{"compound": "C34H22S4", "space_group": "No. 12", "system": "at 1 GPa", "method": "r2SCAN+D3(BJ)", "computed smallest direct gap [eV]": 0.890}
{"compound": "MgLaNO", "space_group": "No. 29", "method": "DSH", "computed smallest direct gap [eV]": 3.061}